First-principles data

monoclinic ZrO2, C_{O} center, charge -1, spin 1/2, on the O site with 4 Zr at a mean 2.21 Å, about C1 symmetry, nucleus: Zr with 6 O at 2.10 to 2.25 Å and 1 C at 2.24 Å, 2.24 Å from the atom with the most spin by hybrid DFT (HSE06) (remark: this charge is never the stable one) → quadrupole interaction constant eQV_zz/h for zirconium-91 32.1 MHz, EFG asymmetry parameter η 0.77, ∫(ρ↑ − ρ↓) dV over the atom's Voronoi cell -0.002 electrons, site-projected net spin of s character (PAW sphere) -0.002 electrons, local p-channel spin population (PAW-sphere projection) -0.001 electrons, d-orbital spin population in the atom's PAW sphere -0.005 electrons